Calculated properties

Hg2CdTe3 [Pm, No. 6] / r²SCAN / unit cell dimension a: 8.044 Å / unit-cell parameter b: 4.648 Å / c-axis length: 11.38 Å
GaPtMg2O6 [R3, No. 146], Ge substituting for Ga (Ge_Ga), 1 out of 4 / r²SCAN / unit cell dimension a: 5.097 Å / c-axis length: 13.53 Å / average distance from the dopant site to its 6 nearest neighbors: 1.930 Å / per-atom volume change ΔV/V0: -0.509 %
MgAu6Ge [P4/mmm] / r²SCAN (remark: doubtful: the k-mesh, or the interpolation on it, may be too coarse) / unit cell dimension a: 4.079 Å / c-axis length: 8.459 Å
GaMgNO [Pca2_1, No. 29] / HSE06 / unit cell dimension a: 5.606 Å / unit-cell parameter b: 6.446 Å / c-axis length: 5.189 Å / ρ_calc: 4.393 g/cm³ / mean nearest-neighbour distance: 1.945 Å / shortest interatomic distance: 1.917 Å
CuCo2Ru [R3m, No. 160], Mn substituting for Co (Mn_Co) (site 4 of 4), 25% Mn doping / r²SCAN / unit cell dimension a: 2.604 Å / c-axis length: 50.13 Å / average distance from the dopant site to its 12 nearest neighbors: 2.609 Å / per-atom volume change ΔV/V0: 2.441 %
Cu2CaSb2O4Se2 [C2/m, No. 12] / r2SCAN+D3(BJ) / unit cell dimension a: 5.271 Å / unit-cell parameter b: 5.271 Å / c-axis length: 13.04 Å
NiCo2Ru [R3m, No. 160] / GGA-PBEsol / unit cell dimension a: 2.536 Å / c-axis length: 24.34 Å / ρ_calc: 10.20 g/cm³ / mean nearest-neighbour distance: 2.464 Å / shortest interatomic distance: 2.428 Å
PtRh2Mg5 [Pbam, No. 55] / r²SCAN / unit cell dimension a: 5.503 Å / unit-cell parameter b: 10.78 Å / c-axis length: 4.371 Å
Ga3Pd2RhSc3 [P-62m, No. 189] / r²SCAN / unit cell dimension a: 7.333 Å / c-axis length: 3.277 Å / ρ_calc: 7.179 g/cm³ / mean nearest-neighbour distance: 2.688 Å / shortest interatomic distance: 2.608 Å
Zn2CoHf6 [P-62m, No. 189], Nb substituting for Hf (Nb_Hf) (13-fold site), 16.7% Nb doping / r²SCAN / unit cell dimension a: 7.701 Å / c-axis length: 3.220 Å / average distance from the dopant site to its 13 nearest neighbors: 3.035 Å / per-atom volume change ΔV/V0: -2.546 %
Ruddlesden-Popper SnBa2O4, S substituting for O (S_O) (next to 2 Sn), 1 out of 20 / HSE06 / unit cell dimension a: 4.245 Å / c-axis length: 13.23 Å / average distance from the dopant site to its 2 nearest neighbors: 2.409 Å / per-atom volume change ΔV/V0: 4.274 %
Ti4As3 [I-43d, No. 220], Zn substituting for As (Zn_As), 1 out of 12 / r²SCAN / unit cell dimension a: 7.663 Å / average distance from the dopant site to its 8 nearest neighbors: 2.696 Å / per-atom volume change ΔV/V0: -0.211 %